{"compound": "Hg at the Σ9 symmetric tilt grain boundary with [1-10] tilt axis and (221) habit plane in fcc Al", "system": "Γ = 1/0.96 atoms/nm²", "method": "RPBE", "remark": "the same calculation in r2SCAN missed its lab check", "solute binding energy at the most stable site relative to a substitutional site in bulk Al, negative if bound [eV]": -0.36}